formula; space group; system; functional; result
CaInF5; No. 15; self-localized hole; DFT-r2SCAN; "trapping energy 1.83 eV; level above valence band 4.11 eV; distortion energy 2.28 eV; hopping barrier 0.28 eV"
ZrNi2P2; I4/mmm; (101) surface, ending in P over Ni; DFT-r2SCAN; work function 5.2 eV